{"formula": "chromium(IV) fluoride", "sg": "I4_1md", "xc": "r²SCAN+U", "average QTAIM charge of Cr [e]": 2.32, "average QTAIM charge of F [e]": -0.58}
{"formula": "intermetallic Ti4GaSn", "sg": "P-6m2", "xc": "DFT (r2SCAN)", "bulk modulus K [GPa]": 120}
{"formula": "intermetallic Y4Pd12Ga", "sg": "Im-3m", "xc": "DFT (r2SCAN)", "absorption cross section per unit volume of a small sphere in water from 400 to 700 nm [μm²/μm³]": 13, "absorption cross section per unit volume of a small sphere in water from 700 to 1350 nm [μm²/μm³]": 3.8}
{"formula": "BN2H7", "sg": "Pbcn", "xc": "r²SCAN+rVV10", "ΔHf [eV atom⁻¹]": -0.18}
{"formula": "NaTlReCl6", "sg": "P-31c", "xc": "r²SCAN+rVV10", "average QTAIM charge of Na [e]": 0.88, "average QTAIM charge of Tl [e]": 0.80, "average QTAIM charge of Re [e]": 1.84, "average QTAIM charge of Cl [e]": -0.59}
{"formula": "calcium tin chloride CaSn5Cl12", "sg": "C2/m", "case": "Mössbauer signal from 119Sn nuclei", "xc": "r²SCAN+rVV10", "average isomer shift relative to CaSnO3 or SnO2 [mm/s]": 4.41}
{"formula": "Sc3AsSe2", "sg": "Immm", "xc": "DFT (r2SCAN)", "ε′(633 nm)": 2.4, "optical dielectric constant (imaginary part, 633 nm)": 2.9}
{"formula": "TlFeBr4", "sg": "Pnna", "xc": "hybrid DFT (HSE06)", "computed minimum direct band gap [eV]": 2.65, "computed SOC-corrected band gap [eV]": 2.61}
{"formula": "rubidium sodium manganese fluoride Rb2NaMn3F12", "sg": "P-1", "xc": "r²SCAN+U", "me* (DOS) [m₀]": 6.9, "effective density of states in the conduction band at 300 K [cm^-3]": 4.6e+20, "splitting between the lowest CB and the next like-spin CB [eV]": 0.03, "ΔE from CBM to opposite-spin CBM [eV]": 1.89, "mh* [m₀]": 4.9, "hole DOS effective mass [m₀]": 5.2}
{"formula": "intermetallic Ni5CuGa6", "sg": "Cmmm", "xc": "DFT (r2SCAN)", "colour parameter L*": 76, "redness (a*)": -6, "yellowness (b*)": 4, "chroma (C*ab)": 7}
{"formula": "zirconium tantalum silicide ZrTa2Si", "sg": "Cmcm", "xc": "DFT (r2SCAN)", "electronic DOS at the Fermi energy [per eV per atom]": 0.55}
{"formula": "intermetallic Sc3MgCu2", "sg": "P4/mmm", "xc": "DFT (r2SCAN)", "ρλ product along the least favorable axis [×10⁻¹⁶ Ω m²]": 15.8}
{"formula": "intermetallic Ca2RhPd3Sn4", "sg": "P-4m2", "xc": "DFT (r2SCAN)", "distance between the nearest palladium and tin atoms [Å]": 2.61, "distance between the nearest rhodium and tin atoms [Å]": 2.63, "distance between the nearest calcium and palladium atoms [Å]": 3.36}
{"formula": "intermetallic Pd2AgTl", "sg": "P4/mmm", "xc": "DFT (r2SCAN)", "occupation n_6p per Tl atom": 1.9, "band center ε_6p − EF of occupied Tl states [eV]": -3.68}
{"formula": "GdWO4I", "sg": "C2/m", "xc": "hybrid DFT (HSE06)", "computed minimum direct band gap [eV]": 2.27, "computed SOC-corrected band gap [eV]": 1.90}
{"formula": "CaFe12B6", "sg": "R-3m", "xc": "DFT (r2SCAN)", "average QTAIM charge of Ca [e]": 1.40, "average QTAIM charge of Fe [e]": 0.28, "average QTAIM charge of B [e]": -0.79}